With r²SCAN+D4, we obtain for vanadia in No. 150 a bulk modulus of 6 GPa. Experimentally, V2O5 (Pmmn) has a bulk modulus of 50 GPa.